At the a search for surface states (r²SCAN) level, Ba₂MgGe₂O₇ (space group P4̄2₁m) (face: (0 0 1)) shows a calculated reach of filled surface states into the gap of 0.08 eV.
According to a search for surface states (r²SCAN), SrSi₄O₉ (space group C2/m) has a calculated reach of filled surface states into the gap of 0.39 eV.